LiNd2S3 (space group C2/m), (10-1) surface plane by r2SCAN -> γ_surf 0.54 J/m2
ThCo2Ni3 (space group Cmmm) by r2SCAN -> net magnetic moment μ 0.57 Bohr magnetons per atom
InGa3Sb4 (space group P-43m) by r2SCAN+rVV10 -> formation energy -0.19 eV atom⁻¹
SrMg5Si2 (space group Immm) by r2SCAN -> net magnetic moment μ 0.00 Bohr magnetons per atom
orthorhombic SiP2 (space group Pbam) by HSE06 with spin-orbit coupling, on the junction's k-mesh -> theoretical junction material's electronic gap including spin–orbit effects 1.88 eV
irarsite (IrAsS) (space group P213), wavelength: 405, thickness: 2000, diameter: 20, bias: 3, gap: HSE06, bands: semilocal by AMSET (on r2SCAN's bands) -> electron drift mobility in the photodiode 211.0 cm²/(V s), hole mobility in the photodiode 187.2 cm²/(V s)
ZnAlSbTe (space group R3m), (01-18) surface by r2SCAN -> γ_surf 0.49 J/m2
W2Si (space group Fddd) by optB86b-vdW -> average volume per atom 14.5 Å3/atom
Sn2Sb2Te4S (space group P-3m1) by G0W0 from r2SCAN -> G0W0 onset of fast impact ionisation for electrons 3.13 eV, theoretical G0W0 band gap used for the impact ionization rates 0.39 eV, hole energy at the onset of rapid impact ionization from G₀W₀ 3.2 eV, one-shot GW lifetime of electrons 15 eV above the bottom of the conduction band 0.42 fs
anticotunnite Rb2S by r2SCAN+rVV10 -> net magnetic moment μ 0.00 Bohr magnetons per atom
Li2Pd2Ge (space group R-3m) by r2SCAN -> vF (rms) 8.71 10⁵ m/s, a-axis plasma energy ħω_p 6.95 eV, b-axis plasma frequency 6.95 eV, c-axis plasma frequency 5.22 eV
Zn5Te4Se (space group P3m1) by Boltzmann equation in r2SCAN -> proportion of κL due to wave-like phonon tunnelling at room temperature (Boltzmann equation, r2SCAN) 2.05 %, max-to-min anisotropy ratio of the phonon thermal conductivity at room temperature from r²SCAN BTE calculations 1.36, smallest principal value of the lattice thermal conductivity tensor at room temperature calculated with the r²SCAN functional 7.30 W m-1 K-1, mean phonon Γ/ω at room temperature (r2SCAN BTE) 1.21 %, direction-averaged lattice contribution to the thermal conductivity at room temperature from Boltzmann transport theory at the r2SCAN level 9.05 W m-1 K-1